DFT results

bare TiN(100), full inhibitor layer of octylphosphonic acid (bound by OctPO3H2 → PC8H18O3* + ½ H2), 1.78 nm² cell, 5.0 molecules per nm² by r2SCAN+rVV10 (remark: its electronic state is in doubt; the layer may not be full) => maximum pinhole diameter after loss of the most weakly bound molecule 0.0 Å, fraction of the surface shadowed by the molecules' van der Waals spheres 1, largest pinhole diameter 0.3 Å, average height of each molecule's highest atom above the surface 13.1 Å
bare TiN(100) versus amorphous SiO2 with 4.1 OH per nm², initial uptake of trihydrido(trimethylamine)aluminium with no inhibitor, 10 Pa precursor partial pressure by transition-state theory on optB88-vdW//r2SCAN+rVV10 (no better than guessing on published processes) (remark: r2SCAN+rVV10 missed its lab check on sticking probabilities; first steps on ideal surfaces, not a film's selectivity; one patch of a glass that a learned potential made; the limits are for a further step that takes 1 s or no time; the slab has a lower form; this approach missed its lab check on selectivity; uptake on TiN(100) may be too high) => log₁₀ of uptake rate on TiN(100) over SiO2 (lower limit, 350 °C) -1.3, upper limit of log10 of the uptake rate on TiN(100) over that on SiO2 at 350 °C 0.0
amorphous SiO2 surface with 4.1 OH per nm², after Ru(cymene)(chd) adsorption via H transfer from O-H* to chd, giving O-Ru(cymene)(chd·H)*, reaction Ru(cymene)(chd·H)* + H2 → RuH(cymene)* + chd·H2, lateral cell area 1.45 nm², under 10 Pa of gas by transition-state theory on rev-vdW-DF2//r2SCAN+rVV10 (remark: not checked against measurements; a higher saddle may lie on the way; a lower path may exist; a structure isn't fully relaxed; one patch of a glass that a learned potential made; the precursor's own reaction is doubtful; the slab has a lower form; with estimated vibrations) => log10 of the rate constant from the adsorbed state in s⁻¹ at 250 °C -2.7
bare Cu(111), reaction Hf(NMe2)4 → C8H23HfN4* + H* (by C-H scission; Hf(NMe2)4 = tetrakis(dimethylamido)hafnium) at a full inhibitor layer of butanoic acid (bound by nPrCOOH → C4H7O2* + ½ H2; 6.1 per nm²), less one molecule per cell,, 1.48 nm² cell, gas at 10 Pa by transition-state theory on rev-vdW-DF2//r2SCAN+rVV10 (remark: not checked against measurements; a product has no bond to the surface, and might desorb; an unconfirmed saddle; the inhibitors move aside, over an unknown barrier; with estimated vibrations) => log10 of the back-reaction rate constant in s⁻¹ at 250 °C 1.7
amorphous Si3N4 surface with 4.3 NH2 nm⁻² and 4.3 NH nm⁻², reaction Ru(acac)2(CO)2 → Ru(acac)2(CO)* + CO (Ru(acac)2(CO)2 = bis(acetylacetonato)dicarbonylruthenium), 2.33 nm² supercell by rev-vdW-DF2//r2SCAN+rVV10 (remark: r2SCAN+rVV10 missed its lab check on barriers; its edge-sharing tetrahedra may be unusually reactive; one patch of a glass that a learned potential made; the saddle may be that of another motion; the slab has a lower form) => activation energy from the adsorbed state 2.02 eV, TS energy relative to separated reactants 1.15 eV
bare TaN(100), cubic phase, distorted, (ethylcyclopentadienyl)(pyrrolyl)ruthenium adsorbed, 1.54 nm² supercell by transition-state theory on rev-vdW-DF2//r2SCAN+rVV10 (remark: not checked against measurements; a structure isn't fully relaxed; its electronic state is in doubt; the adsorbed molecule has a nearly broken bond; the ideal slab's distortion is peculiar to this cell) => Arrhenius parameter Ea of molecular desorption at 250 °C 2.83 eV, common logarithm of k_des in s⁻¹ for the molecularly adsorbed species leaving intact at 150 °C -15.6, common logarithm of k_des in s⁻¹ for the molecularly adsorbed species leaving intact at 250 °C -9.2, common logarithm of k_des in s⁻¹ for the molecularly adsorbed species leaving intact at 350 °C -4.8, common logarithm of k_des in s⁻¹ for the molecularly adsorbed species leaving intact at 450 °C -1.7
Si(100)-(2×1), with one H on each dimer atom, reaction MoO2Cl2 → MoO2Cl* + Cl* (opening one of the surface's Si-Si bonds), 1.18 nm² cell, gas at 10 Pa by transition-state theory on optB88-vdW//r2SCAN+rVV10 (remark: r2SCAN+rVV10 missed its lab check on sticking probabilities; a lower path may exist; a lower, reacted state exists; a spin crossing wasn't calculated; other bonds change too; with estimated vibrations) => log10 of the rate constant from the adsorbed state in s⁻¹ at 250 °C 0.3
W(110) (clean surface), reaction C8H18O3P* + H2O → OctPO3H2 + OH* at a full inhibitor layer of octylphosphonic acid (bound by OctPO3H2 → PC8H18O3* + ½ H2; 5.4 per nm²), 1.48 nm² supercell by r2SCAN+rVV10 => H–O separation at the saddle point for the bond that forms 1.35 Å, dTS(O–H) of the bond cleaved in the reaction 1.06 Å, lower limit on the imaginary-mode wavenumber at the TS 96 cm-1
amorphous WO3 with 4.1 OH per nm² (a model of tungsten's native oxide), HfCl4 adsorbed on a full inhibitor layer of trimethoxy(propyl)silane (bound by Si(nPr)(OMe)3 + H* → SiC5H13O2* + CH4O; 2.0 per nm²), 1.46 nm² cell, gas at 10 Pa by transition-state theory on r2SCAN+rVV10 (remark: not checked against measurements; one patch of a glass that a learned potential made; with estimated vibrations) => common logarithm of the fraction of sites occupied by the intact molecule at equilibrium at 250 °C, disregarding reactions -4.9
Pt(111) (clean surface), reaction Ru(acac)3 → C15H20O6Ru* + H* (by C-H scission; Ru(acac)3 = tris(acetylacetonato)ruthenium), 1.67 nm² supercell by optB88-vdW//r2SCAN+rVV10 (remark: r2SCAN+rVV10 missed its lab check on barriers; its electronic state is in doubt; the adsorbed molecule has a nearly broken bond) => activation energy from the adsorbed state 1.42 eV
Ge(100)-(2×1), with one H on each dimer atom, reaction Ge-H* + SiHCl3 → Ge-Cl* + SiH2Cl2, 1.28 nm² cell by r2SCAN+rVV10 => Ge–Cl separation at the saddle point for the bond that forms 2.70 Å, Si–H separation at the saddle point for the bond that forms 1.53 Å, dTS(Ge–H) of the bond cleaved in the reaction 1.89 Å, dTS(Si–Cl) of the bond cleaved in the reaction 2.46 Å, lower limit on the imaginary-mode wavenumber at the TS 136 cm-1, zero-point correction to the TS energy referenced to the separated reactants 0.00 eV
Ru(0001) (clean surface), reaction HfCl4 → HfCl3* + Cl* at a full inhibitor layer of 1,3-diisopropylimidazol-2-ylidene (bound by IiPr → C9H15N2* + ½ H2; 1.9 per nm²), 1.57 nm² supercell by optB88-vdW//r2SCAN+rVV10 (remark: not checked against measurements; the inhibitors move aside, over an unknown barrier) => reaction energy to the adsorbed products, relative to the separated reactants -0.56 eV
amorphous HfO2 with 6.7 OH per nm², reaction O-H* + HfCl4 → O-HfCl3* + HCl at a full inhibitor layer of trichloro(propyl)silane (bound by Si(nPr)Cl3 + H* → SiC3H7Cl2* + HCl; 2.5 per nm²), less one molecule per cell,, 1.19 nm² cell, gas at 10 Pa by transition-state theory on HSE06-D3(BJ)//r2SCAN+rVV10 (remark: not checked against measurements; one patch of a glass that a learned potential made; with estimated vibrations) => base-10 logarithm of the per-site net rate in s⁻¹ at 150 °C, assuming no competing reactions 1.4, base-10 logarithm of the per-site net rate in s⁻¹ at 250 °C, assuming no competing reactions 3.5, base-10 logarithm of the per-site net rate in s⁻¹ at 350 °C, assuming no competing reactions 4.0
bare Mo(110), Mo(CO)6 adsorbed on a full inhibitor layer of N,N-dimethylaniline (bound by PhNMe2 → C8H10N* + ½ H2; 2.0 per nm²), 1.54 nm² cell by r2SCAN+rVV10 => shortest distance from the molecule's O to an inhibitor's H 2.40 Å, z(Mo, precursor) − z(top heavy atom, undisturbed layer) 2.6 Å, net Bader charge of the adsorbed molecule -0.12 e
wurtzite CoO(0001) with 5.7 bridging OH per nm² (a model of cobalt's native oxide), tetrakis(dimethylamido)hafnium adsorbed on a full inhibitor layer of (dimethylamino)trimethylsilane (bound by SiMe3(NMe2) + H* → SiC3H9* + C2H7N; 2.8 per nm²), 1.40 nm² cell, gas at 10 Pa by transition-state theory on r2SCAN+rVV10 (remark: not checked against measurements; with estimated vibrations) => common logarithm of the fraction of sites occupied by the intact molecule at equilibrium at 250 °C, disregarding reactions -10.5
rutile SnO2(110) bearing 4.7 on-top (terminal) OH and 4.7 bridging OH per square nanometre, reaction O-[C3H9Si]* + MoCl5 → O-MoCl4* + [C3H9Si]Cl at a full inhibitor layer of (dimethylamino)trimethylsilane (bound by SiMe3(NMe2) + H* → SiC3H9* + C2H7N; 2.3 per nm²), less one molecule per cell,, 1.29 nm² supercell by optB88-vdW//r2SCAN+rVV10 (remark: not checked against measurements; sensitive to the slab's thickness) => reaction energy to the adsorbed products, relative to the separated reactants -1.44 eV, energy of the separated products relative to the separated reactants -0.56 eV